First-principles data

According to r²SCAN, the (100) surface plane of Ga2InSb3 [I-4m2, tetragonal] (8.8 Å film) has an average nearest-neighbor distance ⟨dNN⟩ of 2.684 Å, a geometric slab thickness excluding atomic radii of 7.316 Å and a separation of the closest pair of atoms of 2.632 Å. According to LDA, the (100) surface plane of Al2NiTa [I-4m2, tetragonal] (3.8 Å film) has an average nearest-neighbor distance ⟨dNN⟩ of 2.490 Å, a geometric slab thickness excluding atomic radii of 2.798 Å and a separation of the closest pair of atoms of 2.457 Å. At the GGA-PBE level, the (11-20) surface of CdZnSSe [P3m1] (4.1 Å film) shows an average nearest-neighbor distance ⟨dNN⟩ of 2.363 Å, a geometric slab thickness excluding atomic radii of 2.420 Å and a separation of the closest pair of atoms of 2.281 Å. According to GGA-PBEsol, the (11-20) surface plane of YLaO3 [P3m1, trigonal] (3.8 Å film) has an average nearest-neighbor distance ⟨dNN⟩ of 2.160 Å, a geometric slab thickness excluding atomic radii of 2.421 Å and a separation of the closest pair of atoms of 2.121 Å. At the GGA-PBE level, the (001) surface plane of TaHf2C3 [I4/mmm, tetragonal] (20.6 Å film) shows an average nearest-neighbor distance ⟨dNN⟩ of 2.239 Å, a geometric slab thickness excluding atomic radii of 18.25 Å and a separation of the closest pair of atoms of 2.181 Å. At the GGA-PBE level, the (11-20) surface plane of EuGe2-type CaSi2 [P-3m1, trigonal] (7.8 Å film) shows an average nearest-neighbor distance ⟨dNN⟩ of 2.649 Å, a geometric slab thickness excluding atomic radii of 6.357 Å and a separation of the closest pair of atoms of 2.326 Å. At the GGA-PBEsol level, the (010) surface plane of monoclinic Cu2GeS3 (5.6 Å film) shows an average nearest-neighbor distance ⟨dNN⟩ of 2.229 Å, a geometric slab thickness excluding atomic radii of 4.259 Å and a separation of the closest pair of atoms of 2.197 Å. At the GGA-PBE level, the (001) surface of Zn2Al5 [C2/m] (8.3 Å film) shows an average nearest-neighbor distance ⟨dNN⟩ of 2.725 Å, a geometric slab thickness excluding atomic radii of 6.987 Å and a separation of the closest pair of atoms of 2.687 Å. At the GGA-PBEsol level, a (100) film of TiSe (about 10 Å thick, with B for the outermost Se) shows an average nearest-neighbor distance ⟨dNN⟩ of 2.279 Å, a thickness between the outermost atoms of 8.332 Å and a dNN between a substituted site and the rest of the film of 2.017 Å. At the PBE+D3(BJ) level, an atomically thin sheet of SnCdS3 [R3m, rhombohedral] (1 layer) shows an average nearest-neighbor distance ⟨dNN⟩ of 2.560 Å, a thickness between the outermost atoms of 6.222 Å and a length of lattice vector a of 3.821 Å. At the r²SCAN level, the (0001) surface plane of CuMgO3 [R-3, rhombohedral] (18.2 Å film) shows an average nearest-neighbor distance ⟨dNN⟩ of 1.909 Å, a geometric slab thickness excluding atomic radii of 15.86 Å and a separation of the closest pair of atoms of 1.831 Å. According to GGA-PBEsol, the (010) surface of PbSO3 [P21/m] (5.3 Å film) has an average nearest-neighbor distance ⟨dNN⟩ of 1.706 Å, a geometric slab thickness excluding atomic radii of 4.800 Å and a separation of the closest pair of atoms of 1.490 Å.